First-principles data

DD-PBE0 predicts that an O vacancy holding two H in amorphous In-Zn oxide (In:Zn = 1:5) (mean over sites) (remark: a learned potential made the glass; not checked against measurements) has a vacancy-filling energy per H relative to H2 gas, with charge 0 empty and 0 filled and the Fermi energy at the conduction-band minimum (negative if favorable) of -0.01 eV and a vacancy-filling energy per H relative to H2 gas, with charge +2 empty and 0 filled and the Fermi energy at the conduction-band minimum (negative if favorable) of -0.18 eV.
HSE06 gives an O vacancy holding one H in amorphous In-Zn oxide (In:Zn = 1:1) (mean over 6 sites with 1 In + 3 Zn around the site) (remark: a learned potential made the glass; not checked against measurements) a vacancy-filling energy per H relative to H2 gas, with charge 0 empty and +1 filled and the Fermi energy at the conduction-band minimum (negative if favorable) of -0.78 eV and a vacancy-filling energy per H relative to H2 gas, with charge +2 empty and +1 filled and the Fermi energy at the conduction-band minimum (negative if favorable) of -0.21 eV.
HSE06 predicts that two H trapped at one O vacancy in amorphous Ga–Zn–O with an Ga:Zn cation ratio of 1:5 (averaged over sites) (remark: a learned potential made the glass; not checked against measurements) has a vacancy-filling energy per H relative to H2 gas, with charge 0 empty and 0 filled and the Fermi energy at the conduction-band minimum (negative if favorable) of -0.02 eV and a vacancy-filling energy per H relative to H2 gas, with charge +2 empty and 0 filled and the Fermi energy at the conduction-band minimum (negative if favorable) of -0.45 eV.
HSE06 gives V_O–2H complex in low-density a-InGaZnO4 (5.24 g/cm³) (averaged over sites) (remark: a learned potential made the glass; not checked against measurements) a vacancy-filling energy per H relative to H2 gas, with charge 0 empty and 0 filled and the Fermi energy at the conduction-band minimum (negative if favorable) of 0.06 eV and a vacancy-filling energy per H relative to H2 gas, with charge +2 empty and 0 filled and the Fermi energy at the conduction-band minimum (negative if favorable) of -0.17 eV.